{"compound": "Ti3SSe3Te2", "space_group": "P3m1", "method": "r2SCAN+D3(BJ)", "volume [Å³ per atom]": 23.1}